DFT results

| compound | symmetry | method | result |
|---|---|---|---|
| orthorhombic RhGeTe | #61 | r2SCAN meta-GGA | Rh 4d orbital occupancy per atom 8.3; barycentre of the filled part of the Rh 4d band referenced to the valence band edge E<sub>v</sub> -2.63 eV; Ge 4s orbital occupancy per atom 1.5; barycentre of the filled part of the Ge 4s band referenced to the valence band edge E<sub>v</sub> -8.13 eV; Ge 4p orbital occupancy per atom 2.5; barycentre of the filled part of the Ge 4p band referenced to the valence band edge E<sub>v</sub> -3.09 eV |
| monoclinic Sr<sub>2</sub>NpZrO<sub>6</sub> | #12 | r2SCAN+U | O 2p orbital occupancy per atom 5.0; barycentre of the filled part of the O 2p band referenced to the valence band edge E<sub>v</sub> -3.17 eV |
| SrLaBi2S6 | P21/c | r2SCAN+rVV10 | La 5d orbital occupancy per atom 1.8; La 4f orbital occupancy per atom 0.2; barycentre of the filled part of the La 4f band referenced to the valence band edge E<sub>v</sub> -2.07 eV; Bi 6s orbital occupancy per atom 1.9; barycentre of the filled part of the Bi 6s band referenced to the valence band edge E<sub>v</sub> -10.53 eV; Bi 6p orbital occupancy per atom 2.2 |
| Ag3Bi8S13 | C2/m | r2SCAN+rVV10 | Ag 4d orbital occupancy per atom 9.9; E<sub>F</sub>-referenced center of mass of the occupied Ag 4d partial DOS -4.31 eV; Bi 6s orbital occupancy per atom 1.9; E<sub>F</sub>-referenced center of mass of the occupied Bi 6s partial DOS -11.57 eV; Bi 6p orbital occupancy per atom 2.2; S 3p orbital occupancy per atom 4.7 |